DFT results

| formula | space group | system | theory | result |
|---|---|---|---|---|
| HfZrN2 | C2/m, no. 12 | C2/m order | GGA-PBE | DOS near EF (about ±0.4 eV) 0.306 states/eV per atom |
| TaMoS2Se2 | - | sheet | GGA-PBEsol | workfunction 5.69 eV |
| Cu2ScAlO4 | C2/m, no. 12 | - | r²SCAN | me* 0.67 m_e |
| MoSSe | - | ultrathin sheet, +1.5% biaxial strain in its plane | PET-MAD-S 1.6 (machine-learned potential) | strain energy 5.945 meV per atom; average in-plane stress (tensile positive) 1.986 N/m |
| LuLaRu6Ge4 | P6/mmm | at 3 GPa | r²SCAN | cell volume per atom 16.8 Å³ per atom |
| LaFe2Ge2 | I4/mmm, no. 139 | - | PET-OMat-S (machine-learned potential) | cell volume per atom 17.5 Å³ per atom |
| WNbS2Te2 | P-6m2, no. 187 | - | PBE+D3(BJ) | cell volume per atom 21.0 Å³ per atom |
| MgZn3S2Se2 | P3m1, no. 156 | - | PBE0 | calculated energy gap 3.34 eV |